First-principles data

formula; space group; case; theory; result
orthorhombic AlTa4C2; Cmcm; C(1s) photoemission peak; HSE; binding energy EB (EF = 0) 282.71 eV
1T-ZrTe2; P-3m1; Te(3d) photoemission peak, reference: NiTe2, in space group 164; r²SCAN; "binding energy EB (EF = 0) 572.10 eV; core-level binding energy shift -0.52 eV; initial-state contribution to the core-level shift -1.10 eV; final-state contribution to the core-level shift 0.58 eV"
CoTe2; P-3m1; Te 3d core level, reference: NiTe2, in space group 164; r²SCAN; "binding energy EB (EF = 0) 572.38 eV; core-level binding energy shift -0.24 eV; initial-state contribution to the core-level shift -0.35 eV; final-state contribution to the core-level shift 0.11 eV"
Ti2S; Pnnm; S 2p core level, reference: 2H-TaS2, in space group 194; r²SCAN; "binding energy EB (EF = 0) 163.34 eV; core-level binding energy shift 2.53 eV; initial-state contribution to the core-level shift 2.29 eV; final-state contribution to the core-level shift 0.24 eV"
CrB-type SrGe; Cmcm; Ge 3d core level, reference: germanium, in space group 227; r²SCAN; "binding energy EB (EF = 0) 28.82 eV; core-level binding energy shift -0.54 eV; initial-state contribution to the core-level shift -0.29 eV; final-state contribution to the core-level shift -0.24 eV"
PrAuSb2; P4/nmm; Au 4f core level, reference: gold, in space group 225; r²SCAN; "binding energy EB (EF = 0) 84.45 eV; core-level binding energy shift 0.45 eV; initial-state contribution to the core-level shift 0.26 eV; final-state contribution to the core-level shift 0.19 eV"
Fe5Si3; P63/mcm; Si 2p core level, reference: silicon, in space group 227; r²SCAN; "binding energy EB (EF = 0) 99.06 eV; core-level binding energy shift 0.27 eV; initial-state contribution to the core-level shift 0.42 eV; final-state contribution to the core-level shift -0.15 eV"
cubic Ga2Au; Fm-3m; Au(4f7/2) photoemission peak; HSE; binding energy EB (EF = 0) 84.40 eV
D023 InPd3; -; In(3d) photoemission peak, reference: indium, in space group 139; r²SCAN; "binding energy EB (EF = 0) 443.61 eV; core-level binding energy shift -0.29 eV; initial-state contribution to the core-level shift -0.55 eV; final-state contribution to the core-level shift 0.26 eV"
orthorhombic In2PdLa; Cmcm; In(3d) photoemission peak, reference: indium, in space group 139; r²SCAN; "binding energy EB (EF = 0) 443.58 eV; core-level binding energy shift -0.32 eV; initial-state contribution to the core-level shift -0.27 eV; final-state contribution to the core-level shift -0.05 eV"
C15 Cr2Nb; -; Nb(3d) photoemission peak, reference: niobium, in space group 229; r²SCAN; "binding energy EB (EF = 0) 203.12 eV; core-level binding energy shift 0.82 eV; initial-state contribution to the core-level shift 0.73 eV; final-state contribution to the core-level shift 0.09 eV"
alpha-Ti3SiC2; -; Si(2p) photoemission peak, reference: silicon, in space group 227; r²SCAN; "binding energy EB (EF = 0) 98.74 eV; core-level binding energy shift -0.05 eV; initial-state contribution to the core-level shift 0.45 eV; final-state contribution to the core-level shift -0.50 eV"